Task: estimate the vdW-DF-cx result for Tl₂NbS₂ [P6₃/mmc].
Answer: net spin moment 0.00 μ_B/atom

Task: estimate the r²SCAN+rVV10 result for CaSn₄Se₅ [I4/m].
Answer: E_form -0.80 eV atom⁻¹

Task: estimate the DFT (r2SCAN) result for the CuPt-ordered GaAlAs₂(10-11) surface (remark: may be polar).
Answer: surface energy γ 1.00 J/m²

Task: estimate the hybrid DFT (HSE06) result for NaPrP2S6 [P21/c] (remark: 4f levels left out).
Answer: calculated band gap 3.82 eV

Task: estimate the DFT (r2SCAN) result for VRu₂Rh₈Ir [I4/mmm].
Answer: D_calc 12.87 g/cm3, ΔE vs. competing phases 2 meV/atom, atomization energy per atom 5.82 eV atom⁻¹ and density of states at the Fermi energy 0.84 per eV per atom

Task: estimate the a fit to the RPA's screening (on r²SCAN's bands) result for monoclinic Sc₂O₃.
Answer: range-separation parameter μ 1.47 Å⁻¹

Task: estimate the r²SCAN+rVV10 result for BaSr₃Ti₂Ge₂O₁₂ [P4/mmm].
Answer: volume per atom 11.6 Å^3/atom

Q: What does r²SCAN+rVV10 give for the Te₅S(11-1) surface [C2]?
A: The surface energy γ is 0.28 J/m².

Q: What does DFT (r2SCAN) give for TiNbRu₂ [Cmmm]?
A: The D_calc is 9.44 g/cm3, the atomization energy per atom is 6.46 eV atom⁻¹ and the density of states at the Fermi energy is 0.803 per eV per atom.

Q: What does DFT (r2SCAN) give for IrAlSi₆ [R-3]?
A: The E_form is -0.17 eV atom⁻¹.

Q: What does r²SCAN+rVV10 give for Ga₃AsS₃ [Cm]?
A: The phonon thermal conductivity κph in the direction where it is highest, from the Boltzmann equation with r2SCAN at 300 K is 17.68 W m⁻¹ K⁻¹.

Q: What does DFT (PBEsol) give for Ca₂BN₂ [R-3m]?
A: The bulk modulus B0 is 35 GPa.